Calculated properties

Calculations on conduction electrons in zinc-blende SiC with HSE06 with spin–orbit coupling yield a Seebeck coefficient at 900 K (doping 1e+18 per cm³) of -582 μV/K, a Seebeck coefficient at 900 K (doping 1e+19 per cm³) of -385 μV/K, a Seebeck coefficient at 900 K (doping 1e+20 per cm³) of -196 μV/K and a Seebeck coefficient at 900 K (doping 1e+21 per cm³) of -61 μV/K. With HSE06 with spin–orbit coupling, we obtain for conduction electrons in beta-SnF₂ (space group P2₁2₁2₁, #19) a Seebeck coefficient at 900 K (doping 1e+18 per cm³) of -713 μV/K, a Seebeck coefficient at 900 K (doping 1e+19 per cm³) of -515 μV/K, a Seebeck coefficient at 900 K (doping 1e+20 per cm³) of -321 μV/K and a Seebeck coefficient at 900 K (doping 1e+21 per cm³) of -149 μV/K. With HSE06 with spin–orbit coupling, we obtain for holes in the valence band of Al₄GeO₈ (space group C2/m, #12) (remark: The holes are so heavy that they may hop rather than move in bands, which the calculation assumes) a Seebeck coefficient at 900 K (doping 1e+18 per cm³) of 802 μV/K, a Seebeck coefficient at 900 K (doping 1e+19 per cm³) of 603 μV/K, a Seebeck coefficient at 900 K (doping 1e+20 per cm³) of 405 μV/K and a Seebeck coefficient at 900 K (doping 1e+21 per cm³) of 208 μV/K. With HSE06 with spin–orbit coupling, we obtain for conduction electrons in CsCl-type TiBe a Seebeck coefficient at 900 K (doping 1e+18 per cm³) of 30 μV/K, a Seebeck coefficient at 900 K (doping 1e+19 per cm³) of 30 μV/K, a Seebeck coefficient at 900 K (doping 1e+20 per cm³) of 29 μV/K and a Seebeck coefficient at 900 K (doping 1e+21 per cm³) of 3 μV/K. With HSE06 with spin–orbit coupling, we obtain for conduction electrons in ordered InAs₀.₂₅P₀.₇₅ (space group P4̄3m, #215) a Seebeck coefficient at 900 K (doping 1e+18 per cm³) of -315 μV/K and a Seebeck coefficient at 900 K (doping 1e+19 per cm³) of -144 μV/K. Calculations on holes in the valence band of zinc indium tin oxide (ZnIn₂SnO₆) (space group R3, #146) with HSE06 with spin–orbit coupling yield a Seebeck coefficient at 900 K (doping 1e+18 per cm³) of 904 μV/K, a Seebeck coefficient at 900 K (doping 1e+19 per cm³) of 706 μV/K, a Seebeck coefficient at 900 K (doping 1e+20 per cm³) of 508 μV/K and a Seebeck coefficient at 900 K (doping 1e+21 per cm³) of 310 μV/K. Calculations on conduction electrons in potassium lead chromium oxide (K₂PbCr₂O₈) (space group R3̄m, #166) with HSE06 with spin–orbit coupling yield a Seebeck coefficient at 900 K (doping 1e+18 per cm³) of -710 μV/K, a Seebeck coefficient at 900 K (doping 1e+19 per cm³) of -511 μV/K, a Seebeck coefficient at 900 K (doping 1e+20 per cm³) of -313 μV/K and a Seebeck coefficient at 900 K (doping 1e+21 per cm³) of -126 μV/K. Calculations on conduction electrons in arsenopyrite-type IrN₂ with r²SCAN with spin–orbit coupling (remark: The undoped crystal's own electrons and holes change the coefficient by 10 μV/K or more up to 10¹⁹ per cm³ at 600 K and up to 10²⁰ at 900 K, and the second set's often at heavier doping and lower temperature too. Those values, of which some even have their sign reversed, hang on the gap, and on giving electrons and holes the same relaxation time. r2SCAN usually makes a gap too narrow. HSE06 gives these bands a gap of 1.10 eV) yield a Seebeck coefficient at 900 K (doping 1e+18 per cm³) of 191 μV/K, a Seebeck coefficient at 900 K (doping 1e+19 per cm³) of 136 μV/K, a Seebeck coefficient at 900 K (doping 1e+20 per cm³) of -269 μV/K and a Seebeck coefficient at 900 K (doping 1e+21 per cm³) of -225 μV/K.